Calculated properties

Formula; Space group; System; Method; Remark; Smallest-magnitude principal component of A(³³S) [MHz]; ³³S HFC tensor principal component (intermediate in magnitude) [MHz]; ³³S A-tensor eigenvalue with the largest absolute value [MHz]
α-quartz silica; P3_221; pair made of S replacing O and Hf replacing Si (S_O–Hf_Si), charge +3, spin 1/2, about C1 symmetry, nucleus: S with 1 O at 1.58 Å and 1 Si at 2.34 Å, part of the defect and with the most spin; HSE06; the isotropic part lacks core polarization; -42.3; -48.7; 196
wurtzite AlN; P63mc; S on N's site next to a vacancy of Al, charge 0, spin 1, about Cs symmetry, nucleus: S with 3 Al at 2.25 Å, part of the defect, 2.98 Å from the atom with the most spin; HSE06; the isotropic part lacks core polarization; 22.3; 24.7; 33.0